{"formula": "RhIr2", "case": "(001) slab, ca. 11 Å thick", "xc": "HSEsol", "calculated energy gap [eV]": 0.0}
{"formula": "rhombohedral CsClF6", "sg": "R-3, rhombohedral", "xc": "PBEsol", "atomic volume [Å^3/atom]": 17}
{"formula": "tetragonal PtTi2ScN", "sg": "I4/mcm, tetragonal", "xc": "r²SCAN", "enthalpy of formation [eV per atom]": -1.5}
{"formula": "monoclinic TiSc4O4Se4", "sg": "C2/m, monoclinic", "case": "(110) slab, d_slab = 10.1 Å", "xc": "HSE06", "E_vac − E_CBM [eV]": 4.7}
{"formula": "Pb2Sn4SSe5", "sg": "P1", "case": "Bi substituting for Se (site 3 of 5), 1 in 10", "xc": "LDA", "calculated electronic gap between occupied and empty levels [eV]": 0.000}
{"formula": "monoclinic Zr2SeTe2S", "sg": "Cm, monoclinic", "xc": "r2SCAN+D3(BJ)", "shear modulus (VRH average) [GPa]": 19.75, "aggregate Young's modulus Y (VRH) [GPa]": 48.15, "enthalpy of mixing ΔH_mix from the Pm end members Zr2SeTe3 and Zr2SeS3 [meV/atom]": 2.126, "Poisson's ratio (Voigt–Reuss–Hill average)": 0.219}
{"formula": "monoclinic PtHf3S8", "sg": "P2/m, monoclinic", "xc": "MACE-MPA-0+D3(BJ) (machine-learned potential)", "shear modulus (VRH average) [GPa]": 20.87, "aggregate Young's modulus Y (VRH) [GPa]": 53.82, "Poisson's ratio (Voigt–Reuss–Hill average)": 0.289}
{"formula": "CaSnO3", "sg": "Pnma", "case": "Nb substituting for Sn, 1 in 8", "xc": "r2SCAN+rVV10", "remark": "doubtful: it includes the strain energy of another functional's geometry", "substitution energy E_sub [eV]": -2.3}
{"formula": "Sc5In2AlN8", "sg": "C222", "case": "neutral Al-on-In antisite, 48-atom cell", "xc": "HSE06", "calculated largest gap near E_F [eV]": 2.149, "calculated electronic gap between occupied and empty levels [eV]": 2.149}
{"formula": "tetragonal TiLaSi", "sg": "P4/nmm, tetragonal", "xc": "TPSS", "electronic DOS in a window of about ±0.4 eV centered on the Fermi energy [states/eV per atom]": 1.226}
{"formula": "ZrZn3", "sg": "P63/mmc", "case": "(0001) surface, 8.6 Å film", "xc": "r2SCAN+SOC", "E_vac − E_F [eV]": 3.9}
{"formula": "trigonal tin(II) bromide", "sg": "P-3m1, trigonal", "case": "freestanding sheet, 1L nanosheet", "xc": "r2SCAN+rVV10", "mean nearest-neighbour distance [Å]": 2.997, "out-of-plane distance between the outermost atoms [Å]": 3.375, "a [Å]": 4.291}
{"formula": "YTiIr2Al", "sg": "I-4m2", "case": "neutral Y vacancy, 25-atom cell, from the pure elements", "xc": "SevenNet-0 (machine-learned potential)", "formation energy [eV]": 4.3}
{"formula": "Hf2Se3Te", "sg": "P2/m", "case": "neutral Li interstitial, 24-atom cell, from the pure elements", "xc": "HSE06+D3(BJ)", "remark": "doubtful: it includes the strain energy of another functional's geometry", "formation energy [eV]": -1.8}
{"formula": "hcp tin", "case": "(11-20) slab, d_slab = 11.8 Å", "xc": "PBEsol", "E_vac − E_F [eV]": 4.1, "expt.": "Sn (β, tetragonal, I41/amd): work function = 4.38 eV (photoelectric)"}
{"formula": "orthorhombic BiCuSe2", "sg": "Pnma, orthorhombic", "xc": "SevenNet-l3i5+D3(BJ) (machine-learned potential)", "compression modulus [GPa]": 51}
{"formula": "monoclinic CuY6Se3S2", "sg": "C2/m, monoclinic", "xc": "PET-OMat-S (machine-learned potential)", "shear modulus (VRH average) [GPa]": 39.86, "aggregate Young's modulus Y (VRH) [GPa]": 100.8, "Poisson's ratio (Voigt–Reuss–Hill average)": 0.265, "longitudinal acoustic velocity (polycrystalline average) [km s⁻¹]": 4.806, "speed of sound (shear waves, polycrystal) [km s⁻¹]": 2.719, "Debye temperature from elastic wave velocities [K]": 316.3}
{"formula": "orthorhombic AgYSrSSe2", "sg": "Cmcm, orthorhombic", "xc": "PBEsol", "Debye temperature from elastic wave velocities [K]": 269.6}
{"formula": "orthorhombic BeSiN2", "sg": "Pna21", "case": "Re substituting for Si, 1 in 8", "xc": "TASK", "total spin moment per cell [Bohr magnetons]": 1.005, "largest local spin magnetic moment μ_spin [Bohr magnetons]": 0.847}
{"formula": "rhombohedral SbSnPS6", "sg": "R3, rhombohedral", "case": "Pb-on-Sb substitution, 1 of 4 replaced", "xc": "r²SCAN", "substitution energy E_sub [eV]": -0.4}
{"formula": "rhombohedral Pd2PtGe4", "sg": "R-3m, rhombohedral", "case": "Ni-on-Pt substitution, 1 of 4 replaced", "xc": "r²SCAN", "electronic DOS in a window of about ±0.4 eV centered on the Fermi energy [states/eV per atom]": 0.359}
{"formula": "orthorhombic BiSr5As2", "sg": "Fmmm, orthorhombic", "case": "Sb-on-As substitution, 1 of 8 replaced", "xc": "PBEsol", "electronic DOS in a window of about ±0.4 eV centered on the Fermi energy [states/eV per atom]": 0.313}
{"formula": "rhombohedral Ti3LiO6", "sg": "R3, rhombohedral", "case": "neutral Ti-on-Li antisite, 40-atom supercell, referenced to the pure elements", "xc": "r²SCAN", "formation energy [eV]": 0.0}
{"formula": "cubic CaZrF6", "sg": "Fm-3m", "case": "(001) surface, 12.8 Å film", "xc": "r²SCAN", "valence band maximum below the vacuum level [eV]": 9.9}